DFT results

pristine (111) facet of Cu, ordered monolayer of the phosphonic acid C6H6F9O3P (R-PO(OH)2 → RPO3H* + ½ H2, R = 1H,1H,2H,2H-perfluorohexyl), 3.04 × 10¹⁴ molecules/cm², 1 per cell by optB88-vdW on rev-vdW-DF2 geometries (remark: not checked against measurements; noisy by about 0.05 eV) -> work function of the uncoated surface 5.07 eV
pristine (110) facet of Mo, ordered monolayer of the carboxylic acid C11H5F17O2 (R-COOH → RCOO* + ½ H2, R = 1H,1H,2H,2H-perfluorodecyl), 3.58 × 10¹⁴ molecules/cm², 1 per cell by r2SCAN+rVV10 on rev-vdW-DF2 geometries (remark: not checked against measurements) -> work function of the uncoated surface 4.76 eV